Calculated properties

DFT-r2SCAN gives Sr3IrO6 [R-3, rhombohedral] (remark: not the ground state; doubtful: two programs disagree under PBEsol) a largest local magnetic moment (spin contribution) of 1.407 μB. CAM-B3LYP gives SrMnCr2O8 [P-3, trigonal] (remark: not the ground state) a calculated largest energy gap near the Fermi level of 5.262 eV, a calculated HOMO-LUMO gap of 5.262 eV and a largest local magnetic moment (spin contribution) of 4.255 μB. DFT-HSE06 predicts that Sr2TaO4(100) surface [I4/mmm, tetragonal] (d_slab = 10.0 Å) has an average DOS within approximately ±0.2 eV of the Fermi level of 0.277 states/eV per atom. DFT-r2SCAN gives V3Mo2Cr4(10-10) surface [P-3m1, trigonal] (d_slab = 10.8 Å) a WF of 4.0 eV.